Computed values

low-density a-InGaZnO4 model with ρ = 4.75 g·cm⁻³, O atom (bonded to 2 In and 1 Ga; 3.85 Å from the defect) at an O vacancy holding one H (charge +1; as H on metal; the missing O was bonded to 2 Ga and 1 Zn; nearest metals Zn at 2.0 Å, Ga at 2.5 Å, Ga at 3.3 Å, In at 3.6 Å and In at 3.7 Å) by DFT (r2SCAN) (remark: not checked against measurements; a learned potential made the glass; includes a lasting rearrangement of the glass; without the cell's charged background, about 0.2 eV higher per unit of positive charge; with the core hole its sign may differ) -> initial-state O 1s binding-energy shift (relative to its element's mean in the defect-free film) -0.39 eV, initial-state O 1s binding-energy shift (relative to the same atom without the defect) 0.06 eV